First-principles data

r2SCAN predicts that V$_3$AsO$_9$ (Cc, no. 9) has a V 3d electron count per atom (filled states) of 2.9, a VBM-referenced center of mass of the occupied V 3d partial DOS of -3.45 eV, an As 4s electron count per atom (filled states) of 1.4, a VBM-referenced center of mass of the occupied As 4s partial DOS of -6.07 eV, an As 4p electron count per atom (filled states) of 1.5 and a VBM-referenced center of mass of the occupied As 4p partial DOS of -3.61 eV.

r2SCAN+rVV10 gives Cs3Sc2Cl9 (R-3c) a Cs 5p electron count per atom (filled states) of 6.0, a VBM-referenced center of mass of the occupied Cs 5p partial DOS of -5.73 eV, a Sc 3d electron count per atom (filled states) of 1.5, a Cl 3p electron count per atom (filled states) of 5.6 and a VBM-referenced center of mass of the occupied Cl 3p partial DOS of -1.19 eV.

r2SCAN+U+rVV10 gives MnBr2·2H2O (C2/m) a Br 4p electron count per atom (filled states) of 5.6 and a VBM-referenced center of mass of the occupied Br 4p partial DOS of -1.81 eV.

r2SCAN gives Pt$_3$Pd$_2$Fe (Cmmm, no. 65) a Fe 3d electron count per atom (filled states) of 6.4, an occupied Fe 3d band centre relative to E$_F$ of -4.05 eV, a Pd 4d electron count per atom (filled states) of 9.3, an occupied Pd 4d band centre relative to E$_F$ of -2.83 eV, a Pt 5d electron count per atom (filled states) of 9.0 and an occupied Pt 5d band centre relative to E$_F$ of -3.33 eV.